Q: What does PBEsol+DMFT give for NTi₄ in #221?
A: The largest screened d-shell local moment in the paramagnetic phase is 0.344 μ_B, the highest instantaneous on-site magnetic moment of the d electrons is 1.711 μ_B and the mass enhancement m*/m is 1.261.

Task: estimate the v2-sregTM result for Pb substituting for Sb (site 1 of 3) in Ba2AgZn3Sb4 in C222 (1 in 12).
Answer: DOS near EF (about ±0.4 eV) 0.255 states/eV per atom